ZnMn2S4 in Fd-3m, no. 227 / r2SCAN meta-GGA / cell volume per atom: 18.5 Å^3/atom
Ti2SnO6 in P-31m, no spin / r2SCAN meta-GGA / enthalpy of formation: -2.79 eV atom⁻¹
(11-22) ThCo2H6 surface in P6/mmm, no. 191 / r2SCAN meta-GGA / workfunction: 3.65 eV
rock-salt SrTe / diffusion Monte Carlo on cohesion (with LDA's fixed nodes, against r²SCAN+rVV10) / DMC correction to the cohesive energy: -0.18 eV atom⁻¹
Mn3V2Si3O12 in Ia-3d / r²SCAN+U / modulus of rigidity: 63 GPa / E: 167 GPa
(211) Ti2VO4 surface in Fdd2, no. 43 / r2SCAN meta-GGA / surface energy γ: 1.55 J/m2
NaSn4S8 in C2/m, no. 12 / r²SCAN+rVV10 / cell volume per atom: 24.4 Å^3/atom
Cd4TeSe3 in Pmm2 / r²SCAN+rVV10 / cell volume per atom: 29.9 Å^3/atom
Mn5Fe3 in Cmmm, (100) surface / r2SCAN meta-GGA / surface energy γ: 2.13 J/m2
V12FeSi3 in Pmmm, no. 47 / r2SCAN meta-GGA (remark: the magnetic order is undecided) / maximum local moment m_max: 1.49 μ_B / magnetic polarization J: 0.02 T / magnitude of the spin polarisation of the Fermi-level density of states: 11 % / lowest energy among non-FM spin configurations, referenced to FM: 4 meV per magnetic atom
LiTiO2 in I4_1/amd, no. 141 / r2SCAN meta-GGA / maximum local moment m_max: 0.29 μ_B / magnetic polarization J: 0.00 T / magnitude of the spin polarisation of the Fermi-level density of states: 0.00 % / lowest energy among non-FM spin configurations, referenced to FM: -5 meV per magnetic atom
Be3(PO4)2·2H2O in C2/c, no. 15 / r²SCAN+rVV10 / modulus of rigidity: 42 GPa / E: 101 GPa
K2Ca3I8 in C2/m, no. 12 / derived from DFT (r²SCAN) / band gap of the r2SCAN starting point for G0W0: 4.45 eV
(110) GeI2Br2 surface in C2/c, no. 15 / r²SCAN+rVV10 / surface energy γ: 0.11 J/m2
CaPt4Si2 in P42/mnm / r2SCAN meta-GGA / enthalpy of formation: -0.92 eV atom⁻¹
Hf2TiN in Immm, no. 71 / r²SCAN+DMFT at 600 K with a fixed double counting, paramagnetic / paramagnetic DMFT band gap: 0.0 eV / mass enhancement m*/m from DFT+DMFT: 1.10 / coefficient of the T-linear electronic heat capacity per formula unit in DMFT: 4.2 mJ/(mol K²) / largest unscreened (instantaneous) local moment along one axis within DMFT: 1.52 μ_B / largest dynamically screened local magnetic moment along a single axis in the paramagnetic phase (DMFT): 0.10 μ_B
Cu3Mo2O9 in P-1, no. 2 / r2SCAN meta-GGA / enthalpy of formation: -1.52 eV atom⁻¹
(01-1) Na4P4O12·4H2O surface in P-1, no. 2 / r²SCAN+rVV10 / E_vac − E_VBM: 7.56 eV
SrPd2In in P6_3/mmc, no. 194 / r2SCAN meta-GGA / volumetric mass density: 7.27 g/cm^3 / signed distance to the hull of all other phases (positive above): 13 meV atom⁻¹ / crystal binding energy relative to isolated atoms: 3.79 eV atom⁻¹ / density of states at the Fermi level: 0.44 per eV per atom
CaZnSn in P6_3mc, no. 186 / r2SCAN meta-GGA / magnetic moment per atom: 0.00 μB per atom
Li3FeAl2O6 in C2/m, no. 12 / r²SCAN+U / enthalpy of formation: -2.65 eV atom⁻¹
(103) CaNdNiO4 surface in I4mm, no. 107 / r2SCAN meta-GGA / surface energy γ: 1.41 J/m2
LaBi3S6 in P21/m, (10-2) surface / r²SCAN+rVV10 (remark: perhaps lowered by a distortion) / surface energy γ: 0.48 J/m2
Na3Au3As2 in R-3m / r²SCAN+rVV10 / magnetic moment per atom: 0.00 μB per atom
Fe4Pt in I4/m, no. 87, double counting: fixed, bands: r2scan, kelvin: 600 / r²SCAN+DMFT at 600 K with a fixed double counting / share of the density of states projected onto magnetic ions at the poorer gap edge in dynamical mean-field theory (0 if there is no gap or a wide band sets it): 0.00 %
Co3Pd in P6_3/mmc, no. 194 / r2SCAN meta-GGA / bulk elastic modulus: 204 GPa
HgCdSeS in R3m, no. 160 / r²SCAN+rVV10 / enthalpy of formation: -0.48 eV atom⁻¹
Li4Ca(BO3)2 in Pnnm, no. 58, ion: Li, by: vacancy, directions: 1 / a learned potential (on structures that it relaxed and DFT didn't) / Li vacancy migration barrier along the lowest-energy path (machine-learning potential): 0.28 eV
SrGeTeO6 in P312, no. 149 / AFQMC on cohesion (against r²SCAN) / change in cohesive energy on going from DFT to auxiliary-field QMC: -0.03 eV atom⁻¹
AlHf4N3 in Pm-3m / the RPA on the bulk modulus (on r²SCAN's orbitals) / RPA bulk modulus: 194 GPa
(010) Hf3Se surface in Cmcm, no. 63 / r2SCAN meta-GGA / surface energy γ: 1.38 J/m2
Ba3Fe2O6 in P2_1/c, no. 14 / HSE06 hybrid DFT / cell volume per atom: 18.9 Å^3/atom